DFT results

Crystal, Symmetry, Method, Formation energy from the elements [eV atom⁻¹]
GaCuPt₂, "P4/mmm, tetragonal", DFT-LDA, -0.5